DFT results

GGA-PBEsol run on ordered W0.2Mo0.8C (Amm2), (0 1 0) face, 21.7 Å film finished: surface energy per unit area = 3.8 J m⁻²
GGA-PBE run on ordered FeSe0.5Te0.5 (P-6m2), (11-20) face, 5.8 Å film (remark: doubtful: it includes the strain energy of another functional's geometry) finished: surface energy per unit area = 1.0 J m⁻²
WC run on ordered Sn0.5Si0.5O2 (Cmmm), (0 1 0) face, 9.7 Å film finished: surface energy per unit area = 1.4 J m⁻²
r²SCAN run on BiCuSeO (P4/nmm), (1 0 0) face, 9.7 Å film finished: surface energy per unit area = 0.5 J m⁻²
r²SCAN run on face-centered cubic platinum, (0 0 1) face, 9.9 Å film finished: surface energy per unit area = 2.1 J m⁻² [expt.: Pt (Fm-3m): mean surface energy 2.28 J/m² (solid at melting point)]
MS2 run on ordered In0.4Al0.6As (Imm2), (1 0 0) face, 6.2 Å film (remark: doubtful: it includes the strain energy of another functional's geometry) finished: surface energy per unit area = 0.8 J m⁻²
GGA-PBE run on ordered Mg0.75Zn0.25O (C2/m), (0 1 0) face, 7.6 Å film finished: surface energy per unit area = 1.9 J m⁻²
MS2 run on BaSn (Cmcm), (100) surface, 8.1 Å film (remark: doubtful: it includes the strain energy of another functional's geometry) finished: surface energy per unit area = 0.8 J m⁻²
GGA-PBE run on Zr2TaC3 (I4/mmm), (0 0 1) face, 13.8 Å film (remark: doubtful: it includes the strain energy of another functional's geometry) finished: surface energy per unit area = 1.5 J m⁻²
r²SCAN run on ordered Sn0.5Ge0.5 (P63/mmc), (10-10) face, 7.1 Å film (remark: doubtful: it includes the strain energy of another functional's geometry) finished: surface energy per unit area = 0.5 J m⁻²
SevenNet-l3i5 (machine-learned potential) run on MnP-type cobalt monophosphide, (1 0 0) face, 10.0 Å film finished: surface energy per unit area = 1.8 J m⁻²
r²SCAN run on ordered Ga0.5Al0.5P0.5Sb0.5 (R3m), (11-20) face, 4.2 Å film finished: surface energy per unit area = 0.5 J m⁻²
PET-MAD-S 1.6 (machine-learned potential) run on SrGaAl (P-6m2), (11-20) surface, 10.9 Å film finished: surface energy per unit area = 1.1 J m⁻²
GGA-PBEsol run on RbYS2 (R-3m), (11-20) face, 8.2 Å film (remark: doubtful: it includes the strain energy of another functional's geometry) finished: surface energy per unit area = 0.6 J m⁻²
PET-OMAD-S (machine-learned potential) run on hcp aluminum, (11-20) face, 4.3 Å film finished: surface energy per unit area = 1.1 J m⁻² [expt.: Al (Fm-3m): mean surface energy 0.98 J/m²]
GGA-PBE run on ordered In0.2Ga0.6Al0.2As (Cm), (0 1 0) face, 6.2 Å film finished: surface energy per unit area = 0.6 J m⁻²
LDA run on lithium hafnate (Li2HfO3) (C2/m), (1 0 0) face, 9.3 Å film finished: surface energy per unit area = 0.7 J m⁻²
GGA-PBEsol run on MnFeNi2 (I-4m2), (1 0 0) face, 3.6 Å film (remark: doubtful: it includes the strain energy of another functional's geometry) finished: surface energy per unit area = 2.7 J m⁻²
GGA-PBEsol run on FeCo2Pd2 (C2/m), (0 0 1) face, 10.4 Å film finished: surface energy per unit area = 2.2 J m⁻²
GGA-PBE run on ordered PbS0.5Se0.5 (C2/m), (0 1 0) face, 10.5 Å film (remark: doubtful: it includes the strain energy of another functional's geometry) finished: surface energy per unit area = 0.4 J m⁻²
r²SCAN run on MgCdAsCl (P3m1), (11-20) face, 4.4 Å film finished: surface energy per unit area = 0.3 J m⁻²
PET-OMat-S (machine-learned potential) run on Ti2ZrCN2 (I4mm), (1 1 0) face, 4.4 Å film finished: surface energy per unit area = 1.3 J m⁻²
GGA-PBEsol run on zincblende aluminum nitride, (1 1 0) face, 9.3 Å film finished: surface energy per unit area = 2.4 J m⁻²
PET-OMAD-S (machine-learned potential) run on yttrium oxyselenide (Y2O2Se) (P-3m1), (11-20) face, 3.8 Å film finished: surface energy per unit area = 1.0 J m⁻²
GGA-PBEsol run on ordered Sr0.5Ca0.5TiO3 (I-42m), (1 0 0) face, 10.9 Å film (remark: doubtful: it includes the strain energy of another functional's geometry) finished: surface energy per unit area = 1.1 J m⁻²
rVV10 run on ordered Ta0.5Nb0.5Ru (P4/mmm), (1 1 0) face, 8.6 Å film (remark: doubtful: it includes the strain energy of another functional's geometry) finished: surface energy per unit area = 2.6 J m⁻²
GGA-PBEsol run on ThRhGa (P-62m), (10-10) surface, 6.1 Å film finished: surface energy per unit area = 1.6 J m⁻²
r2SCAN+D3(BJ) run on Li2GaPTe (P4/mmm), (1 1 0) face, 7.6 Å film (remark: doubtful: it includes the strain energy of another functional's geometry) finished: surface energy per unit area = 0.5 J m⁻²
MACE-MPA-0 (machine-learned potential) run on NiCuAl2 (P4/mmm), (110) surface, 10.2 Å film finished: surface energy per unit area = 1.2 J m⁻²
r²SCAN run on alpha-cristobalite silica, (1 0 0) face, 10.1 Å film (remark: doubtful: it includes the strain energy of another functional's geometry) finished: surface energy per unit area = 2.2 J m⁻² [expt.: SiO2 (amorphous): mean surface energy 0.259 J/m² (296 K, surface enthalpy, dried precipitated silica gel, heat of solution calorimetry)]
GGA-PBEsol run on RuCo (R-3m), (11-20) face, 3.9 Å film (remark: not the ground state) finished: surface energy per unit area = 3.1 J m⁻²
r²SCAN run on anatase iridium oxide (I41/amd), (1 1 0) face, 6.8 Å film finished: surface energy per unit area = 1.8 J m⁻²